Computed values

At the LAK level, ordered Hf0.5Ti0.5N (space group No. 123) (+2% (001) biaxial strain, out-of-plane dimension fixed) (remark: doubtful) shows an E_strained − E_unstrained of 17.91 meV atom⁻¹.
At the r2SCAN+rVV10 level, TiPt2IrSi4 (space group No. 6) (remark: doubtful: it includes the strain energy of another functional's geometry) shows an E_f of -0.65 eV atom⁻¹.